First-principles data

According to GGA-PBE, a neutral vacancy on the sulfur sublattice in 2H-molybdenum disulfide (supercell of 24 atoms, under sulfur-rich conditions) (remark: doubtful: it includes the strain energy of another functional's geometry) has an E_form of 2.80 eV.
According to LDA, a neutral silicon antisite on the selenium site in hafnium silicon selenide (HfSiSe) (#129) (in-plane strain: -1% biaxial, plane: (001), cell size: 24 atoms, μi = μi(pure element)) has an E_form of 2.28 eV.
At the GGA-PBEsol level, a neutral Al vacancy (next to 4 As) in Al3PAs2 (I-4m2) (30-atom cell, from the pure elements) (remark: doubtful) shows an E_form of 4.18 eV.
According to LAK, a neutral cadmium antisite on the tellurium site in Cd2SeTe (#115) (32-site supercell, all Δμ = 0 relative to the elemental phases) (remark: doubtful: it includes the strain energy of another functional's geometry) has an E_form of 2.31 eV.
At the GGA-PBE level, a neutral lead antisite on the selenium site in rock-salt lead selenide (supercell of 32 atoms, under lead-rich conditions) shows an E_form of 1.50 eV.
According to GGA-PBEsol, a neutral Y-on-In antisite (site 1 of 2) in Y3ScIn4Al4N12 (P3m1) (24-atom cell, from the pure elements) has an E_form of -3.92 eV.
According to PBE+D3(BJ), a neutral vacancy on the magnesium sublattice (site 2 of 3) in ZnMg5O6 (#10) (24-site supercell, all Δμ = 0 relative to the elemental phases) (remark: doubtful: it includes the strain energy of another functional's geometry) has an E_form of 8.59 eV.
At the MACE-MPA-0 (machine-learned potential) level, a neutral vacancy on the magnesium sublattice in PbSnMg4O8 (#216) (28-site supercell, all Δμ = 0 relative to the elemental phases) shows an E_form of 8.48 eV.
At the MACE-MPA-0 (machine-learned potential) level, a neutral vacancy on the tantalum sublattice in a sheet of tantalum diselenide (TaSe2) (supercell of 36 atoms, under tantalum-rich conditions) shows an E_form of 3.56 eV.
According to PET-OMat-S (machine-learned potential), a neutral Ni-on-Nb antisite in NbNiSi (F-43m) (24-atom cell, from the pure elements) has an E_form of 0.03 eV.
According to GGA-PBEsol, a neutral vacancy on the niobium sublattice (4-fold site) in Ga2Nb3 (#127) (supercell of 30 atoms, under gallium-rich conditions) has an E_form of 3.04 eV.
At the r²SCAN level, a neutral Al interstitial in InAlPAs (Pm) (24-atom cell, from the pure elements) (remark: doubtful) shows an E_form of 3.64 eV.
According to GGA-PBE, a neutral hydrogen interstitial defect in HgCsF3 (#123) (in-plane strain: +2% biaxial, plane: (001), cell size: 30 atoms, μi = μi(pure element)) has an E_form of 2.59 eV.
According to GGA-PBEsol, a neutral silicon antisite on the platinum site (4-fold site) in Pt2YSi2 (#129) (30-site supercell, all Δμ = 0 relative to the elemental phases) has an E_form of 1.28 eV.
According to PBE+D3, a neutral indium antisite on the zinc site in IGZO (InGaZnO4) (#160) (28-site supercell, all Δμ = 0 relative to the elemental phases) (remark: doubtful: it includes the strain energy of another functional's geometry) has an E_form of 1.22 eV.
According to PBE+D2, a neutral B vacancy in CaB6 (Pm-3m) (56-atom cell, B-rich) (remark: doubtful: it includes the strain energy of another functional's geometry) has an E_form of 4.72 eV.
According to LDA, a neutral vacancy on the silicon sublattice (site 5 of 8) in GeSi4 (#160) (supercell of 30 atoms, under silicon-rich conditions) (remark: doubtful: it includes the strain energy of another functional's geometry) has an E_form of 3.99 eV.
At the GGA-PBEsol level, a neutral silicon antisite on the platinum site in PtHfSi2 (#26) (32-site supercell, all Δμ = 0 relative to the elemental phases) (remark: doubtful: it relaxed to a cell whose proportions differ from the given one's by over 8%) shows an E_form of 2.04 eV.
According to r²SCAN, a neutral cobalt antisite on the aluminum site (10-fold site) in Al4CoRu (#166) (24-site supercell, all Δμ = 0 relative to the elemental phases) (remark: doubtful: it includes the strain energy of another functional's geometry) has an E_form of 1.09 eV.
At the r²SCAN+D3(BJ)-ATM+SOC level, a neutral vacancy on the sulfur sublattice (site 1 of 3) in W2S3Se (#156) (24-site supercell, all Δμ = 0 relative to the elemental phases) (remark: doubtful: it includes the strain energy of another functional's geometry) shows an E_form of 3.44 eV.
According to GGA-PBEsol, a neutral germanium antisite on the silicon site (site 4 of 5) in GeSi5N8 (#6) (28-site supercell, all Δμ = 0 relative to the elemental phases) has an E_form of 2.51 eV.
According to GGA-PBE, a neutral niobium antisite on the tantalum site in B2TaNbO8 (#119) (48-site supercell, all Δμ = 0 relative to the elemental phases) has an E_form of 0.64 eV.
According to r²SCAN, a neutral N vacancy (next to 2 Hf and 4 Zr) in Hf3ZrN4 (P4/mmm) (32-atom cell, from the pure elements) has an E_form of 3.29 eV.
According to r²SCAN, a neutral B vacancy in ThB6 (Pm-3m) (28-atom cell, B-rich) (remark: doubtful) has an E_form of 1.85 eV.